Computed values

Task: estimate the PBEsol result for cubic Y₃InN (#221) (+2.25% (001) biaxial strain).
Answer: resistivity at 300 K 25.6 μΩ cm